DFT results

Q: What does r²SCAN give for calcium nitride (Ca3N2) (R-3c)?
A: The thermal pressure coefficient at room temperature (r2SCAN) is 2.16 MPa/K.